transition-state theory on r2SCAN+rVV10 (no better than guessing on published processes) run on clean W(110) vs. amorphous SiO₂ with 4.1 OH/nm², initial uptake of (cyclopentadienyl)tris(dimethylamido)hafnium after the inhibitor 1,3-dimethylimidazol-2-ylidene (100 Pa; a layer with a one-molecule gap in each cell wherever it stays, which leaves SiO2 with none), P_prec = 10 Pa (remark: this method missed its lab check on sticking probabilities; first steps on ideal surfaces, not a film's selectivity; one patch of a glass that a learned potential made; the slab has a lower form; this approach missed its lab check on selectivity; uptake on SiO2 may be too high; uptake on W(110) is rough) finished: log10 of the ratio of the uptake rate on W(110) to that on SiO₂ at 150 °C = -0.4, log10 of the ratio of the uptake rate on W(110) to that on SiO₂ at 250 °C = -2.3, log10 of the ratio of the uptake rate on W(110) to that on SiO₂ at 350 °C = -3.6